Computed values

β-Si3N4(0001) with 6.0 OH and 6.0 NH per nm², carrying the product of O-H* + Ru(acac)2(CO)2 → O-Ru(acac)(CO)2* + Hacac, reaction Ru(acac)(CO)2* + H2 → RuH(CO)2* + Hacac, 1.50 nm² cell by HSE06-D3(BJ)//r2SCAN+rVV10 (remark: not checked against measurements; the precursor's own reaction is doubtful; the slab has a lower form) -> activation barrier from the adsorbed state 0.77 eV, transition-state energy referenced to the reactants at infinite separation 0.27 eV, reaction energy to the adsorbed products, relative to the separated reactants -0.87 eV, overall energy change of reaction from isolated reactants to isolated products 0.33 eV, desorption energy of the gaseous by-product 1.20 eV
Si(100)-(2×1), with one Cl on each dimer atom, reaction Cl* + Hf(MeCp)2Me(OMe) → Me* + Hf(MeCp)2Cl(OMe) (Hf(MeCp)2Me(OMe) = methoxo(methyl)bis(methylcyclopentadienyl)hafnium), 1.18 nm² cell by HSE06-D3(BJ)//r2SCAN+rVV10 (remark: r2SCAN+rVV10 missed its lab check on barriers; a lower path may exist; the saddle covers only part of the step) -> activation barrier from the adsorbed state 0.69 eV, transition-state energy referenced to the reactants at infinite separation 0.00 eV
TiN (100), bare, reaction C2H5* + H2 → C2H6 + H* at a full inhibitor layer of iodoethane (bound by EtI → C2H5* + I*; 1.7 per nm²), 1.78 nm² cell by r2SCAN+rVV10 (remark: this method missed its lab check on layers' densities and losses) -> activation barrier from the adsorbed state 0.70 eV, transition-state energy referenced to the reactants at infinite separation 0.41 eV, reaction energy to the adsorbed products, relative to the separated reactants -0.59 eV, overall energy change of reaction from isolated reactants to isolated products -0.04 eV, desorption energy of the gaseous by-product 0.55 eV
amorphous HfO2 surface bearing 6.7 OH groups per nm², reaction C5H9O2* + H2O → tBuCOOH + OH* at a full inhibitor layer of pivalic acid (bound by tBuCOOH + OH* → C5H9O2* + H2O; 3.3 per nm²), 1.19 nm² cell by r2SCAN+rVV10 (remark: this method missed its lab check on layers' densities and losses; a higher saddle may lie on the way; includes a rearrangement of the surface; one patch of a glass that a learned potential made) -> activation barrier from the adsorbed state 1.12 eV
NiAl (110), bare, reaction HfCp(NMe2)3 → Hf(C5H5)(NMe2)2* + NMe2* (HfCp(NMe2)3 = (cyclopentadienyl)tris(dimethylamido)hafnium), 0.92 nm² cell by optB88-vdW//r2SCAN+rVV10 (remark: r2SCAN+rVV10 missed its lab check on barriers; crowded by its periodic images; the saddle may be that of another motion) -> activation barrier from the adsorbed state 0.60 eV, transition-state energy referenced to the reactants at infinite separation -0.86 eV
clean (0001) surface of ruthenium, reaction C4H11OSi* → CH2* + C3H9OSi* at a full inhibitor layer of methoxytrimethylsilane (bound by SiMe3(OMe) → SiC4H11O* + ½ H2; 2.5 per nm²), 1.57 nm² cell by rev-vdW-DF2//r2SCAN+rVV10 (remark: r2SCAN+rVV10 missed its lab check on layers' densities and losses; an unconfirmed saddle; some of the layer's molecules broke further as it was packed) -> activation energy 0.17 eV
amorphous Al2O3 surface bearing 7.2 OH groups per nm², reaction MoCl5 → MoCl4* + Cl* at a full inhibitor layer of FC6H4NH2 (bound by FC6H4NH2 + OH* → C6H5NF* + H2O; 3.6 per nm²), 1.11 nm² cell by r2SCAN+rVV10 (remark: not checked against measurements; an unconfirmed saddle; one patch of a glass that a learned potential made; the adsorbed precursor is ionized, so this holds only at about one per cell; the slab has a lower form) -> activation barrier from the adsorbed state 1.28 eV
dried amorphous SiO2 surface exposing strained Si sites (free OH density 1.4 nm⁻²), reaction O-H* + Hf(MeCp)2Me(OMe) → O-Hf(MeCp)2Me* + MeOH (Hf(MeCp)2Me(OMe) = methoxo(methyl)bis(methylcyclopentadienyl)hafnium), 1.45 nm² cell by HSE06-D3(BJ)//r2SCAN+rVV10 (remark: r2SCAN+rVV10 missed its lab check on barriers; one patch of a glass that a learned potential made; the slab has a lower form) -> activation barrier from the adsorbed state 1.48 eV, transition-state energy referenced to the reactants at infinite separation -0.76 eV